DFT results

| formula | symmetry | theory | result |
|---|---|---|---|
| orthorhombic ordered MnAs0.5P0.5 | No. 51 | DFT (r2SCAN) | electric field gradient Vzz at As 2.24 ×10²¹ V/m²; quadrupole asymmetry parameter for arsenic 0.27; absolute value of the nuclear quadrupole coupling constant of arsenic 16.9 MHz; highest As NQR frequency 8.54 MHz; electric field gradient Vzz at P 0.60 ×10²¹ V/m²; quadrupole asymmetry parameter for phosphorus 0.23 |
| trigonal Sc6Sn2O | No. 164 | DFT (r2SCAN) | electric field gradient Vzz at O -0.94 ×10²¹ V/m²; quadrupole asymmetry parameter for oxygen 0.00; absolute value of the nuclear quadrupole coupling constant of oxygen 0.581 MHz; highest O NQR frequency 0.174 MHz |